Relaxed structures from a DFT study of the reaction O-Ta(OEt)4* + H2O → O-Ta(OH)(OEt)3* + EtOH (co-reactant's ligand exchange; following O-H* + Ta(OEt)5 → O-Ta(OEt)4* + EtOH; the grafted Ta is bonded to one O and one OH of the surface) on α-cristobalite SiO2(101) with 4.9 single silanols per nm²

They can include metastable forms, forms that only their symmetry keeps from distorting, and reference structures, such as a clean host or a free molecule. Many lattices were held, and may come from another functional. Learned potentials proposed many of the starting structures, and made any amorphous part.

A slab (8 C, 37 H, 69 O, 32 Si and 1 Ta atoms), relaxed in r2SCAN+rVV10 with the first 40 atoms held:
147
Lattice="12.8567 0 0 -2.0524 12.6918 0 0 0 27.5" pbc="T T F"
H 7.08 2.814 6
H 3.353 5.987 6
H -0.375 9.16 6
H 8.755 12.333 6
H 1.73 0.184 6.474
H 10.859 3.357 6.474
H 7.132 6.53 6.474
H 3.405 9.703 6.474
O 5.86 1.102 7.332
O 2.133 4.275 7.332
O 11.262 7.448 7.332
O 7.535 10.621 7.332
Si 6.589 2.542 7.355
Si 2.862 5.715 7.355
Si -0.866 8.888 7.355
Si 8.264 12.061 7.355
Si 2.254 0.295 7.843
O 9.267 0.518 7.773
Si 11.383 3.467 7.843
O 5.539 3.691 7.773
Si 7.656 6.64 7.843
O 1.812 6.864 7.773
Si 3.929 9.813 7.843
O 10.941 10.037 7.773
O 0 2.816 7.898
O 9.129 5.989 7.898
O 5.402 9.162 7.898
O 1.675 12.335 7.898
Si 5.232 0.017 8.345
O 2.383 1.84 8.29
Si 1.505 3.19 8.345
O 11.512 5.013 8.29
Si 10.634 6.363 8.345
O 7.785 8.186 8.29
Si 6.907 9.536 8.345
O 4.058 11.358 8.29
O 7.806 2.577 8.414
O 4.078 5.75 8.414
O 0.351 8.923 8.414
O 9.481 12.096 8.414
Si 9.11 1.723 8.846
O 10.409 2.68 8.864
Si 5.378 4.891 8.852
O 6.679 5.85 8.866
Si 1.647 8.065 8.854
O 2.955 9.015 8.869
Si 10.777 11.238 8.851
O -0.772 12.188 8.868
O 5.252 0.616 9.841
O 1.566 3.841 9.818
O 10.681 7.015 9.817
O 6.883 10.162 9.841
O 8.95 1.15 10.345
O 5.199 4.302 10.348
O 1.42 7.489 10.347
O 10.533 10.671 10.344
O 0.186 2.088 11.181
O 9.182 5.354 11.182
Si 10.004 6.747 11.248
Si 4.638 0.371 11.313
Si 0.912 3.534 11.252
Si 6.284 9.946 11.326
O 5.488 8.531 11.351
O 1.838 11.633 11.366
O 3.601 1.576 11.626
O -0.158 4.695 11.593
O 9.004 7.958 11.605
O 5.301 11.156 11.747
Si 9.472 1.399 11.858
Si 5.69 4.503 11.879
Si 1.918 7.648 11.88
O -0.295 10.167 11.949
Si 11.098 10.823 11.854
O 3.394 7.009 12.039
O 10.936 0.767 12.098
O 7.168 3.898 12.121
O 9.602 2.972 12.208
Si 12.493 1.088 12.34
Si 8.71 4.31 12.333
O 5.796 6.071 12.256
O 2.046 9.185 12.341
O -1.62 12.379 12.284
O 5.827 0.477 12.402
O 2.058 3.571 12.394
O 11.161 6.699 12.379
Si 4.913 7.418 12.379
O 7.492 9.953 12.402
Si 1.202 10.575 12.434
Si -0.381 5.825 12.731
O 8.426 0.675 12.837
Si 3.381 2.709 12.76
O 4.655 3.709 12.839
O 0.89 6.819 12.828
Si 8.793 9.07 12.765
Si 5.116 12.354 12.834
O 10.081 10.047 12.851
O -0.126 1.827 13.782
O 8.937 5.007 13.796
O 4.952 7.992 13.906
O 1.223 11.178 13.906
H 0.791 1.788 14.1
H 9.848 4.961 14.125
O -0.716 5.087 14.15
O 3.043 2.02 14.195
H -0.436 4.163 14.217
H 8.712 7.402 14.247
O 8.475 8.336 14.182
H 5.812 8.23 14.273
H -1.192 8.373 14.415
O 4.953 11.865 14.357
H 3.576 1.249 14.463
H 3.552 9.262 14.644
H 4.397 11.017 14.615
H 3.602 12.615 15.048
O 3.438 10.094 15.123
H 10.836 11.791 15.062
H 5.575 2.676 15.272
O 4.78 0.105 15.497
C -1.264 8.152 15.482
H 0.621 7.105 15.611
H 11.002 7.24 15.611
Ta 1.661 10.788 15.823
H 6.94 1.707 15.869
O 0.907 9.101 15.872
H 1.449 0.975 16.001
H 11.068 8.978 15.965
C 5.967 2.131 16.134
C 0.113 7.956 16.076
C 10.741 12.119 16.1
H 11.971 0.144 16.158
O 0.252 11.869 16.44
C 1.226 0.065 16.574
C 5.015 1.049 16.584
H 10.494 11.252 16.716
H 4.03 1.447 16.837
H 6.12 2.844 16.947
H 5.163 11.267 17.092
H 0.057 7.771 17.157
H 5.393 0.491 17.442
H 3.828 9.187 17.484
O 2.538 10.79 17.533
H 1.151 0.355 17.631
C 3.641 10.093 18.076
C 4.89 10.951 18.103
H 5.727 10.383 18.519
H 4.741 11.838 18.725
H 3.368 9.784 19.093

A slab (8 C, 37 H, 69 O, 32 Si and 1 Ta atoms), relaxed in r2SCAN+rVV10 with the first 40 atoms held:
147
Lattice="12.8567 0 0 -2.0524 12.6918 0 0 0 27.5" pbc="T T F"
H 7.08 2.814 6
H 3.353 5.987 6
H -0.375 9.16 6
H 8.755 12.333 6
H 1.73 0.184 6.474
H 10.859 3.357 6.474
H 7.132 6.53 6.474
H 3.405 9.703 6.474
O 5.86 1.102 7.332
O 2.133 4.275 7.332
O 11.262 7.448 7.332
O 7.535 10.621 7.332
Si 6.589 2.542 7.355
Si 2.862 5.715 7.355
Si -0.866 8.888 7.355
Si 8.264 12.061 7.355
Si 2.254 0.295 7.843
O 9.267 0.518 7.773
Si 11.383 3.467 7.843
O 5.539 3.691 7.773
Si 7.656 6.64 7.843
O 1.812 6.864 7.773
Si 3.929 9.813 7.843
O 10.941 10.037 7.773
O 0 2.816 7.898
O 9.129 5.989 7.898
O 5.402 9.162 7.898
O 1.675 12.335 7.898
Si 5.232 0.017 8.345
O 2.383 1.84 8.29
Si 1.505 3.19 8.345
O 11.512 5.013 8.29
Si 10.634 6.363 8.345
O 7.785 8.186 8.29
Si 6.907 9.536 8.345
O 4.058 11.358 8.29
O 7.806 2.577 8.414
O 4.078 5.75 8.414
O 0.351 8.923 8.414
O 9.481 12.096 8.414
Si 1.644 8.063 8.843
Si 10.787 11.24 8.85
Si 9.106 1.719 8.859
O 10.408 2.675 8.865
Si 5.377 4.893 8.858
O 6.682 5.848 8.865
O 2.955 9.011 8.869
O -0.775 12.201 8.864
O 5.25 0.683 9.814
O 1.533 3.848 9.812
O 10.652 6.995 9.831
O 6.915 10.15 9.84
O 1.365 7.454 10.309
O 10.64 10.654 10.348
O 8.938 1.147 10.367
O 5.19 4.346 10.37
O 0.089 2.159 11.209
Si 0.864 3.582 11.247
O 1.811 11.666 11.21
Si 4.602 0.413 11.266
O 9.219 5.316 11.253
Si 10.006 6.732 11.28
O 5.513 8.481 11.32
Si 6.296 9.895 11.307
O 3.574 1.6 11.639
O -0.173 4.772 11.587
O 8.987 7.932 11.646
O 5.276 11.094 11.675
Si 1.918 7.64 11.813
Si 9.424 1.345 11.904
Si 5.652 4.532 11.914
O 3.381 6.967 11.913
Si -1.699 10.878 11.869
O 7.129 3.919 12.144
O -0.231 10.27 12.133
O 10.904 0.756 12.16
O 2.11 9.197 12.177
O -1.612 12.446 12.239
O 9.503 2.908 12.304
O 5.803 0.444 12.354
Si 12.46 1.127 12.368
O 2.021 3.612 12.369
Si 8.674 4.291 12.393
O 5.76 6.084 12.356
O 11.166 6.755 12.406
Si 4.861 7.427 12.374
O 7.496 9.938 12.396
Si 1.341 10.611 12.361
Si -0.371 5.884 12.748
Si 3.323 2.737 12.776
O 0.901 6.882 12.822
Si 8.836 9.101 12.754
O 10.095 10.105 12.813
Si 5.038 12.267 12.761
O 8.392 0.531 12.859
O 4.613 3.719 12.85
O -0.13 1.813 13.824
O 1.738 11.241 13.776
O 8.872 4.989 13.856
O 4.862 8.064 13.861
H 0.797 1.801 14.121
O 2.922 2.085 14.197
H 9.781 5.005 14.187
O -0.689 5.156 14.171
H 4.094 8.614 14.22
O 4.689 11.596 14.224
H -0.356 4.257 14.286
H 8.507 7.532 14.321
O 8.664 8.481 14.253
H 5.993 2.154 14.526
H 3.58 1.47 14.631
H 5.395 10.983 14.635
H 5.902 9.086 14.824
H -0.495 9.743 14.905
H -0.963 11.452 14.898
H 7.227 9.781 15.118
H 2.556 6.835 15.152
O 3.192 9.444 15.243
O 4.818 0.643 15.273
O 6.278 9.867 15.289
C 5.852 1.608 15.467
C -0.928 10.545 15.507
Ta 2.731 11.384 15.474
H 6.787 1.085 15.694
H 10.904 10.26 15.761
H 1.211 7.744 15.853
C 2.225 7.381 16.04
C 3.16 8.532 16.347
H 4.555 3.083 16.359
H 4.179 8.164 16.526
O 1.201 11.167 16.505
C 5.487 2.561 16.585
H 6.278 3.306 16.708
H 6.507 12.242 16.73
C -0.131 10.777 16.77
H 2.196 6.68 16.88
O 3.931 11.484 16.926
H 2.838 9.058 17.255
H -0.092 9.865 17.38
H -0.586 11.565 17.381
H 5.366 2.019 17.526
H 5.363 10.228 17.654
C 6.066 12.263 17.729
C 4.962 11.23 17.843
H 7.732 0.575 17.922
H 6.853 12.05 18.457
H 4.528 11.243 18.852

A slab (8 C, 37 H, 69 O, 32 Si and 1 Ta atoms), relaxed in r2SCAN+rVV10 with the first 40 atoms held:
147
Lattice="12.8567 0 0 -2.0524 12.6918 0 0 0 27.5" pbc="T T F"
H 7.08 2.814 6
H 3.353 5.987 6
H -0.375 9.16 6
H 8.755 12.333 6
H 1.73 0.184 6.474
H 10.859 3.357 6.474
H 7.132 6.53 6.474
H 3.405 9.703 6.474
O 5.86 1.102 7.332
O 2.133 4.275 7.332
O 11.262 7.448 7.332
O 7.535 10.621 7.332
Si 6.589 2.542 7.355
Si 2.862 5.715 7.355
Si -0.866 8.888 7.355
Si 8.264 12.061 7.355
Si 2.254 0.295 7.843
O 9.267 0.518 7.773
Si 11.383 3.467 7.843
O 5.539 3.691 7.773
Si 7.656 6.64 7.843
O 1.812 6.864 7.773
Si 3.929 9.813 7.843
O 10.941 10.037 7.773
O 0 2.816 7.898
O 9.129 5.989 7.898
O 5.402 9.162 7.898
O 1.675 12.335 7.898
Si 5.232 0.017 8.345
O 2.383 1.84 8.29
Si 1.505 3.19 8.345
O 11.512 5.013 8.29
Si 10.634 6.363 8.345
O 7.785 8.186 8.29
Si 6.907 9.536 8.345
O 4.058 11.358 8.29
O 7.806 2.577 8.414
O 4.078 5.75 8.414
O 0.351 8.923 8.414
O 9.481 12.096 8.414
Si 1.644 8.063 8.843
Si 10.786 11.24 8.849
Si 9.106 1.718 8.859
O 10.408 2.675 8.865
Si 5.377 4.893 8.858
O 6.682 5.847 8.865
O 2.954 9.012 8.869
O -0.775 12.201 8.864
O 5.251 0.684 9.814
O 1.532 3.848 9.813
O 10.653 6.995 9.831
O 6.915 10.152 9.839
O 1.368 7.454 10.31
O 10.637 10.653 10.346
O 8.939 1.146 10.368
O 5.189 4.345 10.369
O 0.088 2.162 11.213
Si 0.864 3.584 11.249
O 1.808 11.67 11.209
Si 4.602 0.416 11.266
O 9.222 5.314 11.253
Si 10.006 6.732 11.279
O 5.513 8.48 11.313
Si 6.296 9.896 11.306
O 3.576 1.604 11.637
O -0.171 4.776 11.589
O 8.985 7.931 11.644
O 5.274 11.093 11.675
Si 1.92 7.643 11.814
Si 9.423 1.344 11.905
Si 5.653 4.531 11.912
O 3.382 6.97 11.918
Si -1.702 10.877 11.867
O 7.13 3.919 12.141
O -0.233 10.269 12.129
O 10.903 0.755 12.161
O 2.11 9.201 12.174
O -1.613 12.445 12.236
O 9.503 2.907 12.305
O 5.802 0.443 12.355
Si 12.46 1.126 12.369
O 2.023 3.616 12.369
Si 8.675 4.29 12.392
O 5.763 6.085 12.352
O 11.167 6.758 12.406
Si 4.864 7.428 12.37
O 7.494 9.936 12.395
Si 1.338 10.613 12.357
Si -0.37 5.888 12.749
Si 3.324 2.739 12.776
O 0.901 6.887 12.825
Si 8.835 9.099 12.753
O 10.093 10.104 12.812
Si 5.036 12.265 12.762
O 8.391 0.529 12.859
O 4.615 3.721 12.852
O -0.129 1.808 13.827
O 1.732 11.24 13.774
O 8.87 4.989 13.855
O 4.874 8.069 13.856
H 0.8 1.799 14.12
O 2.922 2.086 14.196
H 9.78 5.007 14.187
O -0.689 5.162 14.173
H 4.099 8.609 14.218
O 4.685 11.592 14.224
H -0.35 4.266 14.292
H 8.5 7.531 14.319
O 8.666 8.479 14.252
H 3.577 1.46 14.624
H 5.963 2.187 14.621
H 5.394 10.984 14.638
H 5.911 9.089 14.821
H -0.45 9.671 14.906
H -0.959 11.369 14.89
H 7.228 9.797 15.123
H 2.72 6.774 15.168
O 3.181 9.423 15.234
O 4.793 0.626 15.262
O 6.278 9.871 15.292
C 5.819 1.58 15.525
C -0.908 10.465 15.502
Ta 2.724 11.361 15.471
H 6.759 1.052 15.72
H 10.93 10.156 15.748
H 1.302 7.603 15.826
C 2.334 7.31 16.04
C 3.183 8.524 16.351
H 4.508 2.986 16.501
O 1.202 11.132 16.512
H 4.221 8.233 16.562
C 5.443 2.456 16.7
C -0.125 10.719 16.769
H 6.227 3.197 16.879
H 2.331 6.622 16.89
O 3.93 11.489 16.913
H 2.802 9.041 17.241
H -0.073 9.812 17.386
H -0.599 11.504 17.371
H 5.727 10.756 17.525
H 5.316 1.853 17.603
H 5.52 12.509 17.682
C 5.014 11.541 17.801
C 4.537 11.369 19.229
H 4.062 10.393 19.36
H 3.811 12.142 19.489
H 5.381 11.437 19.92

A slab (8 C, 37 H, 69 O, 32 Si and 1 Ta atoms), relaxed in r2SCAN+rVV10 with the first 40 atoms held:
147
Lattice="12.8567 0 0 -2.0524 12.6918 0 0 0 27.5" pbc="T T F"
H 7.08 2.814 6
H 3.353 5.987 6
H -0.375 9.16 6
H 8.755 12.333 6
H 1.73 0.184 6.474
H 10.859 3.357 6.474
H 7.132 6.53 6.474
H 3.405 9.703 6.474
O 5.86 1.102 7.332
O 2.133 4.275 7.332
O 11.262 7.448 7.332
O 7.535 10.621 7.332
Si 6.589 2.542 7.355
Si 2.862 5.715 7.355
Si -0.866 8.888 7.355
Si 8.264 12.061 7.355
Si 2.254 0.295 7.843
O 9.267 0.518 7.773
Si 11.383 3.467 7.843
O 5.539 3.691 7.773
Si 7.656 6.64 7.843
O 1.812 6.864 7.773
Si 3.929 9.813 7.843
O 10.941 10.037 7.773
O 0 2.816 7.898
O 9.129 5.989 7.898
O 5.402 9.162 7.898
O 1.675 12.335 7.898
Si 5.232 0.017 8.345
O 2.383 1.84 8.29
Si 1.505 3.19 8.345
O 11.512 5.013 8.29
Si 10.634 6.363 8.345
O 7.785 8.186 8.29
Si 6.907 9.536 8.345
O 4.058 11.358 8.29
O 7.806 2.577 8.414
O 4.078 5.75 8.414
O 0.351 8.923 8.414
O 9.481 12.096 8.414
Si 1.644 8.063 8.843
Si 10.787 11.239 8.85
Si 9.106 1.719 8.858
O 10.408 2.676 8.866
Si 5.377 4.893 8.859
O 6.682 5.848 8.865
O 2.954 9.012 8.869
O -0.775 12.202 8.864
O 5.25 0.678 9.816
O 1.534 3.849 9.813
O 10.652 6.996 9.83
O 6.913 10.151 9.84
O 1.366 7.453 10.309
O 10.644 10.649 10.347
O 8.935 1.147 10.366
O 5.19 4.346 10.37
O 0.076 2.169 11.204
Si 0.859 3.586 11.246
O 1.8 11.669 11.217
Si 4.598 0.413 11.267
O 9.211 5.324 11.254
Si 10.001 6.739 11.278
O 5.507 8.485 11.319
Si 6.292 9.899 11.307
O 3.573 1.605 11.632
O -0.175 4.779 11.586
O 8.987 7.944 11.639
O 5.273 11.1 11.674
Si 1.915 7.642 11.815
Si 9.418 1.35 11.902
Si 5.65 4.534 11.915
O 3.378 6.969 11.922
Si -1.704 10.882 11.87
O 7.126 3.921 12.15
O 10.897 0.757 12.159
O 2.104 9.199 12.176
O -0.239 10.275 12.155
O -1.615 12.455 12.219
O 9.502 2.913 12.297
O 5.795 0.444 12.36
Si 12.452 1.132 12.36
O 2.013 3.608 12.372
Si 8.672 4.295 12.393
O 5.758 6.087 12.354
O 11.16 6.761 12.405
Si 4.859 7.43 12.375
O 7.489 9.941 12.397
Si 1.336 10.611 12.368
Si -0.377 5.891 12.747
Si 3.32 2.738 12.773
O 0.897 6.885 12.823
Si 8.832 9.107 12.753
O 10.085 10.119 12.816
Si 5.035 12.271 12.763
O 8.385 0.541 12.858
O 4.608 3.723 12.851
O -0.138 1.812 13.819
O 1.741 11.239 13.782
O 8.874 4.989 13.857
O 4.866 8.067 13.862
H 0.79 1.803 14.113
O 2.926 2.075 14.192
H 9.786 5.01 14.182
O -0.7 5.163 14.169
O 8.662 8.479 14.248
H 4.094 8.61 14.23
O 4.696 11.599 14.226
H -0.357 4.269 14.29
H 8.51 7.528 14.314
H 3.587 1.458 14.618
H 5.973 2.192 14.616
H 5.403 10.984 14.633
H -0.695 11.945 14.713
H 5.907 9.086 14.813
H 7.231 9.78 15.117
H 2.557 6.819 15.158
O 3.186 9.429 15.243
H -0.952 10.251 15.165
O 4.816 0.627 15.272
O 6.281 9.865 15.283
C 5.824 1.604 15.531
C -1.015 11.283 15.52
Ta 2.737 11.369 15.477
H 6.764 1.091 15.757
H 1.202 7.736 15.83
H 10.795 11.503 15.751
C 2.211 7.37 16.036
H 4.477 3.018 16.444
C 3.142 8.52 16.351
H 4.161 8.155 16.541
O 1.201 11.204 16.515
C 5.409 2.497 16.679
H 6.499 12.221 16.728
C -0.164 11.491 16.752
H 6.182 3.246 16.87
H 2.165 6.676 16.88
O 3.937 11.456 16.931
H -0.228 12.53 17.099
H 2.808 9.05 17.252
H 5.26 1.905 17.586
H 5.371 10.185 17.63
H -0.495 10.843 17.572
C 6.078 12.214 17.736
C 4.972 11.183 17.839
H 7.755 0.523 17.966
H 6.879 11.975 18.44
H 4.543 11.18 18.85

A slab (8 C, 37 H, 69 O, 32 Si and 1 Ta atoms), relaxed in r2SCAN+rVV10 with the first 40 atoms held:
147
Lattice="12.8567 0 0 -2.0524 12.6918 0 0 0 27.5" pbc="T T F"
H 7.08 2.814 6
H 3.353 5.987 6
H -0.375 9.16 6
H 8.755 12.333 6
H 1.73 0.184 6.474
H 10.859 3.357 6.474
H 7.132 6.53 6.474
H 3.405 9.703 6.474
O 5.86 1.102 7.332
O 2.133 4.275 7.332
O 11.262 7.448 7.332
O 7.535 10.621 7.332
Si 6.589 2.542 7.355
Si 2.862 5.715 7.355
Si -0.866 8.888 7.355
Si 8.264 12.061 7.355
Si 2.254 0.294 7.843
O 9.266 0.518 7.774
Si 11.383 3.467 7.843
O 5.539 3.691 7.774
Si 7.656 6.64 7.843
O 1.812 6.864 7.774
Si 3.929 9.813 7.843
O 10.942 10.037 7.774
O 0 2.816 7.898
O 9.129 5.989 7.898
O 5.402 9.162 7.898
O 1.675 12.335 7.898
Si 5.232 0.017 8.345
O 2.383 1.84 8.29
Si 1.505 3.19 8.345
O 11.512 5.013 8.29
Si 10.634 6.363 8.345
O 7.785 8.186 8.29
Si 6.907 9.536 8.345
O 4.058 11.358 8.29
O 7.806 2.577 8.414
O 4.078 5.75 8.414
O 0.351 8.923 8.414
O 9.48 12.096 8.414
Si 1.644 8.063 8.843
Si 10.787 11.24 8.849
Si 9.107 1.718 8.859
O 10.408 2.675 8.867
Si 5.378 4.894 8.859
O 6.682 5.848 8.866
O 2.955 9.012 8.87
O -0.775 12.202 8.865
O 5.251 0.681 9.815
O 1.534 3.849 9.813
O 10.652 6.997 9.83
O 6.911 10.15 9.841
O 1.365 7.456 10.309
O 10.643 10.649 10.346
O 8.939 1.146 10.368
O 5.192 4.347 10.371
O 0.082 2.169 11.211
Si 0.862 3.588 11.248
O 1.809 11.67 11.219
Si 4.603 0.417 11.268
O 9.216 5.323 11.255
Si 10.004 6.738 11.279
O 5.511 8.488 11.333
Si 6.295 9.901 11.31
O 3.575 1.606 11.635
O -0.172 4.781 11.587
O 8.988 7.941 11.643
O 5.276 11.101 11.677
Si 1.92 7.643 11.812
Si 9.424 1.349 11.905
Si 5.653 4.534 11.915
O 3.382 6.969 11.913
Si -1.698 10.88 11.866
O 7.13 3.922 12.15
O -0.231 10.272 12.141
O 10.902 0.756 12.163
O 2.112 9.2 12.177
O -1.61 12.451 12.221
O 9.505 2.912 12.299
O 5.801 0.45 12.358
Si 12.459 1.129 12.365
O 2.019 3.615 12.371
Si 8.676 4.294 12.394
O 5.761 6.086 12.357
O 11.165 6.763 12.404
Si 4.859 7.428 12.382
O 7.498 9.948 12.395
Si 1.342 10.612 12.366
Si -0.373 5.893 12.747
Si 3.322 2.741 12.774
O 0.903 6.887 12.823
Si 8.837 9.109 12.753
O 10.095 10.113 12.814
Si 5.037 12.274 12.764
O 8.391 0.54 12.862
O 4.612 3.722 12.851
O -0.125 1.802 13.826
O 1.739 11.235 13.784
O 8.878 4.989 13.858
O 4.856 8.051 13.874
H 0.806 1.799 14.112
O 2.924 2.083 14.194
H 9.79 5.01 14.182
O -0.695 5.169 14.171
H 4.095 8.606 14.238
O 4.692 11.602 14.227
H -0.338 4.282 14.303
H 8.51 7.537 14.319
O 8.663 8.487 14.251
H 3.587 1.47 14.625
H 5.968 2.214 14.613
H 5.398 10.988 14.635
H 5.897 9.088 14.841
H -0.845 11.71 14.805
H -0.686 9.956 14.996
H 7.231 9.776 15.101
H 1.989 7.061 15.243
O 4.818 0.644 15.268
O 3.214 9.449 15.269
O 6.286 9.872 15.287
C 5.834 1.613 15.522
C -0.983 10.878 15.5
Ta 2.735 11.385 15.479
H 6.776 1.094 15.724
H 10.81 10.804 15.743
H 0.984 8.218 16.125
C 1.905 7.629 16.172
H 4.027 7.944 16.413
C 3.102 8.534 16.365
H 4.509 3.017 16.483
O 1.206 11.181 16.514
C 5.444 2.491 16.691
C -0.183 11.095 16.763
H 6.507 12.255 16.781
H 6.224 3.236 16.875
O 3.929 11.498 16.937
H 1.822 6.921 17.003
H 3.018 9.091 17.307
H -0.485 12.023 17.264
H -0.336 10.271 17.471
H 5.313 1.888 17.593
H 5.357 10.207 17.611
C 4.957 11.199 17.845
C 6.062 12.234 17.78
H 7.728 0.538 18.012
H 6.848 11.991 18.501
H 4.52 11.168 18.853

A slab (6 C, 31 H, 68 O, 32 Si and 1 Ta atoms), relaxed in r2SCAN+rVV10 with the first 40 atoms held:
138
Lattice="12.8567 0 0 -2.0524 12.6918 0 0 0 27.5" pbc="T T F"
H 7.08 2.814 6
H 3.353 5.987 6
H -0.375 9.16 6
H 8.755 12.333 6
H 1.73 0.184 6.474
H 10.859 3.357 6.474
H 7.132 6.53 6.474
H 3.405 9.703 6.474
O 5.86 1.102 7.332
O 2.133 4.275 7.332
O 11.262 7.448 7.332
O 7.535 10.621 7.332
Si 6.589 2.542 7.355
Si 2.862 5.715 7.355
Si -0.866 8.888 7.355
Si 8.264 12.061 7.355
Si 2.254 0.295 7.843
O 9.267 0.518 7.773
Si 11.383 3.467 7.843
O 5.539 3.691 7.773
Si 7.656 6.64 7.843
O 1.812 6.864 7.773
Si 3.929 9.813 7.843
O 10.941 10.037 7.773
O 0 2.816 7.898
O 9.129 5.989 7.898
O 5.402 9.162 7.898
O 1.675 12.335 7.898
Si 5.232 0.017 8.345
O 2.383 1.84 8.29
Si 1.505 3.19 8.345
O 11.512 5.013 8.29
Si 10.634 6.363 8.345
O 7.785 8.186 8.29
Si 6.907 9.536 8.345
O 4.058 11.358 8.29
O 7.806 2.577 8.414
O 4.078 5.75 8.414
O 0.351 8.923 8.414
O 9.481 12.096 8.414
Si 1.65 8.065 8.846
Si 9.108 1.72 8.851
O 10.408 2.678 8.865
Si 5.376 4.89 8.855
O 6.68 5.847 8.865
O 2.953 9.02 8.869
Si 10.782 11.239 8.851
O -0.773 12.195 8.865
O 5.25 0.685 9.812
O 1.536 3.846 9.816
O 10.634 7.001 9.83
O 6.918 10.154 9.838
O 8.944 1.132 10.35
O 5.175 4.305 10.346
O 1.438 7.466 10.331
O 10.603 10.663 10.35
O 0.089 2.176 11.222
O 1.795 11.671 11.194
Si 4.584 0.422 11.254
Si 0.871 3.595 11.258
O 9.192 5.373 11.298
Si 9.991 6.782 11.294
O 5.498 8.502 11.321
Si 6.291 9.91 11.304
O 3.554 1.603 11.626
O -0.154 4.794 11.597
O 5.272 11.127 11.644
O 8.996 8.005 11.65
Si 9.445 1.371 11.873
Si 5.672 4.497 11.878
Si 1.947 7.651 11.851
Si -1.738 10.887 11.871
O 10.909 0.753 12.146
O 7.141 3.86 12.085
O 3.418 7.033 12.068
O -0.268 10.26 12.094
O 9.548 2.937 12.23
O 2.077 9.219 12.242
O -1.606 12.455 12.233
O 5.805 6.058 12.261
Si 1.284 10.636 12.338
O 5.776 0.457 12.353
Si 12.461 1.133 12.37
O 2.031 3.612 12.382
Si 8.667 4.286 12.386
O 11.178 6.792 12.394
Si 4.954 7.422 12.415
O 7.463 9.968 12.416
Si 5.049 12.318 12.707
O 8.388 0.589 12.829
Si 3.336 2.737 12.775
O 4.634 3.707 12.839
Si -0.375 5.909 12.754
O 0.909 6.896 12.836
Si 8.808 9.139 12.8
O 10.077 10.139 12.85
O -0.146 1.808 13.833
O 1.634 11.282 13.763
O 8.783 4.886 13.888
O 5.191 7.988 13.906
H 0.774 1.787 14.146
O 2.957 2.071 14.197
H 9.669 5.085 14.218
O -0.705 5.193 14.175
H 2.654 9.134 14.211
O 4.705 11.679 14.192
H -0.374 4.298 14.31
O 8.672 8.51 14.285
H 7.903 7.952 14.448
H 4.49 8.524 14.364
H 3.597 1.467 14.65
H 6.206 1.871 14.64
H 5.369 11.097 14.587
H 0.102 9.035 14.841
O 3.207 9.441 14.942
H -0.553 11.417 15.236
O 4.828 0.559 15.431
Ta 2.664 11.307 15.444
H 11.323 9.133 15.501
C 5.891 1.495 15.623
C -0.479 9.313 15.726
H 6.037 9.661 15.718
H 6.741 0.967 16.072
H 4.598 3.169 16.057
C -0.27 10.769 16.077
O 1.093 11.034 16.414
C 5.44 2.637 16.505
H 6.591 11.158 16.537
H 6.263 3.345 16.634
H -0.178 8.665 16.552
C 6.169 10.16 16.684
O 3.934 11.09 16.828
H -0.871 11.053 16.946
H 6.904 9.568 17.235
H 5.139 2.267 17.488
H 4.415 9.232 17.531
C 4.862 10.23 17.451
H 5.036 10.609 18.464
